Q: What does LC-ωPBE-D3(BJ)/SMD//B3LYP-D4 give for the reaction of the SiO2 model cluster Si(OSiH3)(OH)F-OSiH3 with HF2⁻ and NH4⁺ in water that breaks the Si–O bond (3 further explicit waters, etchant at 1 mol/L, its parts already together, an alternative to the lowest path found, associative path) (remark: this method missed its lab check)?
A: The activation free energy at 25 °C (largest rise from the reactants or any earlier minimum) is 54.8 kJ/mol.

Q: What does r2SCAN-D4/SMD//B3LYP-D4 give for the cleavage of the Zr–O bond by H3PO4 in water for the Zr(OH)F2-OZr(OH)3 cluster model of ZrO2 (3 further explicit waters, etchant at 1 mol/L, an alternative to the lowest path found, a path on which the metal first binds the new group) (remark: this method missed its lab check; the metal has fewer neighbors than in many solids, so may react far more easily than its film; the metal may hold too few waters; ωB97M-V's barriers on metals are below measured ones; forms with a further bridge, which can be much lower, were left out)?
A: The activation free energy at 25 °C (largest rise from the reactants or any earlier minimum) is 54.6 kJ/mol.

Task: estimate the ωB97M-V/C-PCM//B3LYP-D4 result for bond-breaking attack by aqueous H2O2, whose O–O bond stays intact, on the Ti–O bond of the Ti-silicate model cluster TiF3–OSi(OH)3 (3 further explicit waters, etchant at 1 mol/L, an alternative to the lowest path found, a path on which the metal first binds the new group) (remark: this method missed its lab check; the metal has fewer neighbors than in many solids, so may react far more easily than its film; the metal may hold too few waters; ωB97M-V's barriers on metals are below measured ones; forms with a further bridge, which can be much lower, were left out).
Answer: activation free energy at 25 °C (largest rise from the reactants or any earlier minimum) 47.0 kJ/mol

Task: estimate the LC-ωPBE-D3(BJ)/SMD//B3LYP-D4 result for the aqueous cleavage of the Si-O bond of Si(OH)F2-OH by H3PO4 with H3O⁺ (3 further explicit waters, etchant at 1 mol/L, its parts already together, associative path) (remark: this method missed its lab check).
Answer: activation free energy at 25 °C (largest rise from the reactants or any earlier minimum) 47.4 kJ/mol and log10(k_Eyring/s⁻¹) per bond at 25 °C with 1 mol/L pre-associated etchant 4.5